Simulation summary

According to LDA, the Au/GaP(110) interface with an interlayer of 1 atomic layers of BeTe has an electron barrier height of 1.81 eV, a work of separation of 1.62 J m-2 and a FLP factor S of 0.29.

At the HSE (25% exact exchange, 33% in cubic BN) defect energies in mass action level, diamond (C) with 10^19.7 cm⁻³ of boron incorporated during growth at 1700 °C (remark: an upper limit) shows a log₁₀(compensating charge density/cm⁻³) of 12.

According to HSE06, Si2O3Cl2 (space group P321) has a calculated band gap of 7.23 eV.

According to r2SCAN, tetragonal As₂NdNi₂ (space group No. 129) (remark: 4f moments left out) has a magnetization M of 0.00 μ_B/atom.